HSE06 run on orthorhombic ordered BaSe0.8Te0.2 (Immm) finished: ΔE_f = -2.23 eV per atom